{"formula": "strontium silver arsenide Sr₂AgAs", "sg": "R-3m, #166", "xc": "LAK", "cell volume per atom [Å^3/atom]": 36.1}
{"formula": "YAsTe", "sg": "P4/nmm, #129", "case": "under an applied pressure of 1.5 GPa", "xc": "PBEsol", "cell volume per atom [Å^3/atom]": 23.6}
{"formula": "lithium thallium chloride Li₂TlCl₃", "sg": "Immm, #71", "xc": "BEEF-vdW", "remark": "doubtful: the result may have an error that comes from the set-up or the analysis; without LO-TO splitting", "maximum zone-center phonon frequency (no LO-TO splitting) [cm^-1]": 480}
{"formula": "TiNH", "sg": "F-43m, #216", "xc": "r2SCAN", "remark": "without LO-TO splitting", "maximum zone-center phonon frequency (no LO-TO splitting) [cm^-1]": 1128}
{"formula": "ScAsO₄", "sg": "Cmmm, #65", "xc": "r2SCAN", "directional harmonic mean hole mass ⟨1/m_h*⟩⁻¹ [m_0]": 1.817}
{"formula": "antifluorite K₂Se", "xc": "PBEsol", "unit-cell parameter a [Å]": 7.619, "density [g/cc]": 2.360, "average nearest-neighbor distance ⟨d_NN⟩ [Å]": 3.299, "mean separation ⟨d⟩ between potassium and its 4 closest neighbors [Å]": 3.299, "experiment": "a = 7.68 Å (fluorite, X-ray diffraction), density = 2.29 g/cm³ (cubic, 298 K)"}
{"formula": "CuInSiS₄", "sg": "I-4, #82", "xc": "PET-OMAD-S+D3(BJ) (machine-learned potential)", "G_Hill [GPa]": 22.19, "polycrystalline Young's modulus (Hill) [GPa]": 57.66, "C11 [GPa]": 68.60, "C12 [GPa]": 27.20, "C13 [GPa]": 44.54, "C33 [GPa]": 65.81}
{"formula": "intermetallic La₄Pt", "sg": "P2/m, #10", "xc": "HSE06", "cell volume per atom [Å^3/atom]": 36.8}
{"formula": "K₂HfF₄BrCl", "sg": "Cm, #8", "case": "under an applied pressure of 6 GPa", "xc": "EV93", "computed bandgap [eV]": 5.37}
{"formula": "intermetallic V₂AgPd₅", "sg": "I4/mmm, #139", "case": "with the lattice vectors of V₂NiPd₅", "xc": "WC", "density of states within about 0.2 eV of the Fermi energy [states/eV per atom]": 1.089, "spin polarisation in the vicinity of the Fermi level [%]": 93.35, "largest local magnetic moment (spin contribution) [μB]": 1.621}
{"formula": "cesium strontium calcium chloride Cs₂SrCaCl₆", "sg": "Fm-3m, #225", "xc": "LDA", "formation energy from the elements [eV per atom]": -2.50}
{"formula": "nickel boride Ni₂B", "sg": "I4/mcm, #140", "case": "(001) biaxial strain, ε = -2%", "xc": "HSE06", "computed bandgap [eV]": 0.00, "experiment": "unstrained Ni2B (I4/mcm): band gap = 0 eV (metallic, no gap)"}